PtHgCl6 [C2/m, #12], atomically thin sheet, number of layers: 2; r2SCAN+D3(BJ); ionization potential: 7.0 eV
CaMnSi2O6 [C2/c]; optPBE-vdW (remark: not the ground state); largest spin moment on one atom: 4.487 μB
(001) IrNb8 surface [Fmmm, #69], film thickness 13.7 Å; DFT-HSE06 (remark: doubtful: it includes the strain energy of another functional's geometry); surface energy: 2.6 J/m²
Sc2CuC2 [C2/m]; DFT-PBEsol; volume: 13 Å³ per atom
Pt2BiSb [P-6m2], neutral Bi vacancy, 32-atom cell; DFT-PBEsol; density of states within about 0.4 eV of the Fermi level: 0.506 states/eV per atom
(100) ThLa2CaN4 surface [I4/mmm, #139], film thickness 5.1 Å; DFT-r2SCAN; ionization potential: 2.6 eV
Pt7ZnV [Imm2, #44]; MACE-MPA-0 (machine-learned potential); shear modulus (Hill average): 73.42 GPa; Young's modulus (Hill average): 199.5 GPa; highest zone-centre vibration of the computed cell: 199.7 cm⁻¹; energy of mixing from VZn8 and VPt8 in the I4/mmm structure: -105.2 meV/atom; Poisson's ratio (Hill average): 0.358; longitudinal speed of sound in a polycrystal: 4.288 km/s
Zn4Mg6Sr [P-6m2, #187], neutral V_Mg (11-fold site), 33 atoms per supercell, pure elements as reference; DFT-r2SCAN; formation energy: 1.3 eV